DFT results

Task: estimate the ωB97X-D3(BJ) result for gaseous Ir(Me-amd)(CO)2 (name: dicarbonyl(N,N'-dimethylacetamidinato)iridium).
Answer: Ir-N distance (center to ligand) 2.086 Å, Ir-C distance (center to ligand) 1.855 Å, C-Ir-C angle 91 degrees, smallest C-Ir-N angle 103 degrees, largest C-Ir-N angle 166 degrees and N-Ir-N angle 63 degrees

Task: estimate the harmonic transition-state theory on optB88-vdW//rev-vdW-DF2 result for dissociation of adsorbed CH3N(CH3)CH2CHN(CH2)CH3 into CH3N(CH3)CH2CHN(CH2)CH2* and H* on Si-terminated NiSi2(111) (remark: the same calculation in rev-vdW-DF2 missed its lab check on barriers; the barrier may be too low, as DFT didn't follow the whole path).
Answer: log10 of the forward rate constant in s⁻¹ (200 °C) 4.8, log10 of the forward rate constant in s⁻¹ (300 °C) 6.2, log10 of the forward rate constant in s⁻¹ (400 °C) 7.2 and log10 of the backward rate constant in s⁻¹ (300 °C, per site at unit coverages) 3.1

Q: What does r²SCAN+rVV10 give for the reaction Y-O + HF → Y-F + H-O of one molecule with one Y-O bond in amorphous Y2Si2O7 (at one 2.19 Å bond picked as typical, with the attacked Y bonded to 7 O, and the leaving O to 1 Si and 2 Y at angles of 97° and 123° to the bond, in the product) (remark: a learned potential made the glass; other bonds change too; the molecule falls apart with no barrier; the attacked bond doesn't fully break)?
A: The distance from the attacked Y to the leaving O is 2.35 Å, the distance from the attacked Y to the molecule's F is 2.15 Å, the distance from the molecule's F to the transferred H is 1.86 Å and the distance from the leaving O to the transferred H is 0.97 Å.

Task: estimate the r²SCAN+rVV10//rev-vdW-DF2 result for the elementary step NH3* + O* → NH2* + OH* on Mo(111) (remark: the same calculation in rev-vdW-DF2 missed its lab check).
Answer: activation barrier from the separately adsorbed reactants 0.30 eV